Ba3Y2H2O5 (Imm2) by r2SCAN → calculated direct band gap 4.34 eV
MgScInI6 (P312) by r2SCAN+rVV10 → cell volume per atom 39 Å3/atom
VFeSi (Pnma) by r2SCAN → cell volume per atom 12 Å3/atom
Ba2PdOsO6 (C2/m), 189Os Mössbauer effect by r2SCAN → Os IS (vs. 189Ir source) -0.87 mm/s